Simulation summary

- ScTi4TaGa8 (C2/m), [001] axis strained uniaxially by -3%: PBE unit-cell edge length a 8.509 angstrom, lattice parameter b 6.615 angstrom, c-axis lattice parameter 8.251 angstrom, density 7.077 g/cm^3, mean NN distance 2.616 angstrom, smallest first-neighbour distance of titanium 2.661 angstrom